DFT results

Ag₂ZnSnS₂Se₂ (Fmm2, No. 42) was studied in PET-OMat-S (machine-learned potential), where its lowest optical phonon frequency at Γ (imaginary shown as negative) equals 41.59 1/cm.

Within r²SCAN, Sr2LuPO6 (Fm-3m) (started as Fm-3m) is found to have a lowest optical phonon frequency at Γ (imaginary shown as negative) of 81.31 1/cm, a relative permittivity ε_r (electronic contribution, averaged over directions) of 3.817, a n_avg (long-wavelength limit, mean over directions) of 1.954 and a linear birefringence (e-ray index minus o-ray index) of 0.000.

Within PET-OMat-S (machine-learned potential), LiRhS2 (P-3m1) is found to have a lowest optical phonon frequency at Γ (imaginary shown as negative) of 168.8 1/cm, an isotropic average of the lattice thermal conductivity tensor at room temperature of 9.223 W/mK, a lattice thermal conductivity perpendicular to the c axis at room temperature of 12.91 W/mK, a c-axis κ_lat at room temperature of 1.851 W/mK and a κ_l,avg (300 K, no isotope scattering) of 9.314 W/mK.

Within r²SCAN, K₄H₃F (I4/mmm, No. 139) (at 6 GPa) is found to have a lowest optical phonon frequency at Γ (imaginary shown as negative) of 70.23 1/cm, a relative permittivity ε_r (electronic contribution, averaged over directions) of 2.542, a n_avg (long-wavelength limit, mean over directions) of 1.594 and a linear birefringence (e-ray index minus o-ray index) of -0.005.